First-principles data

1. NiAs-type PtSb (P63/mmc), (10-11) surface, ending in half a plane of Pt over Sb: r2SCAN meta-GGA E_surf 0.7 J m⁻²
2. Sn2(BF4)F3 (Pnma), (100) surface, top layer 2 F, then SnB, F, 2 F, F and F: r2SCAN+rVV10 E_surf 0.2 J m⁻²
3. Y3Co4B4N3 (I4/mmm), (103) surface, top layer half a plane of Y, then Y and Co: r2SCAN meta-GGA E_surf 2.8 J m⁻²
4. NiIrO4 (I4_1md), (110) surface, top layer 2 O, then NiIr: r2SCAN meta-GGA E_surf 1.7 J m⁻²
5. Zr3GaC (Cmcm), (011) surface, top layer Zr, then Zr and Zr: r2SCAN meta-GGA E_surf 1.9 J m⁻²
6. ordered W0.5Mo0.5 (Fd-3m), (100) surface, top layer WMo, then WMo: r2SCAN meta-GGA E_surf 4.0 J m⁻²
7. lithium peroxide (Li2O2) (C2/m), (110) surface, top layer Li, then O: r2SCAN meta-GGA E_surf 0.6 J m⁻²
8. Sm2Cr2C3 (C2/m), (001) surface, ending in Sm over C: r2SCAN meta-GGA E_surf 1.3 J m⁻²